[vdW-DF-C09] Hf3S5Te (P31m): softest optical mode frequency at q = 0 (negative if unstable) = 56.95 cm⁻¹
[DFT-r2SCAN] YScO2 (R-3m), at 12 GPa: softest optical mode frequency at q = 0 (negative if unstable) = 140.8 cm⁻¹
[PET-OMat-S (machine-learned potential)] Li3CeBi2 (P-3m1), +1.5% biaxial strain in the (10-10) plane, other dimensions held: softest optical mode frequency at q = 0 (negative if unstable) = 58.08 cm⁻¹
[DFT-r2SCAN] AgZn2AlTe4 (I-42m): softest optical mode frequency at q = 0 (negative if unstable) = 43.68 cm⁻¹, directionally averaged lattice thermal conductivity κL at room temperature = 4.668 W/m·K, lattice contribution to the thermal conductivity normal to the c axis at room temperature = 4.765 W/m·K, lattice contribution to the c-axis thermal conductivity at room temperature = 4.474 W/m·K, average κL at room temperature (isotopically pure) = 4.729 W/m·K